DFT results

Q: What does RPBE at r²SCAN's lattice give for an interstitial H atom complexed with Hf substituting for Al in theta-aluminum(III) oxide (Cs-symmetric defect, net charge -1)?
A: The H–Al separation averaged over 2 neighbours of the defect's hydrogen atom (100-site supercell, single-k-point sampling) is 1.758 Å.